Compound, Symmetry, Case, Functional, Volume [Å³ per atom]
delafossite YCuO₂, R3̄m, -2% uniaxial deformation along [112̄0], optB88-vdW, 15.3
SnSi₆C, P3m1, -, DFT-LDA, 18.7
SnSi₉, I4̄, -, DFT-LDA, 20.8
Ga₅As₂Sb₃, R3m, -, r2SCAN+SOC, 26.4
Ti₃MoRu₂, Cmmm, -, PET-OMAD-S (machine-learned potential), 14.5
Be₂C₃, Pnnm, +2.4% uniaxial deformation along [010], DFT (PBEsol), 8.2
Al₅GaTe₆, Cm, -, rVV10, 31.9
TiRu₂CN₂, P3̄m1, -, r2SCAN+SOC, 9.9
RbNa2H3, Immm, +0.75% uniaxial strain along [001], DFT-LDA, 16.7
Ba2CaZnO4, Cmmm, -, MACE-MPA-0 (machine-learned potential), 18.4
BaLaZn2Ge2, P-3m1, -, SevenNet-l3i5 (machine-learned potential), 25.7
HfTaW, Imma, -, MS1, 18.6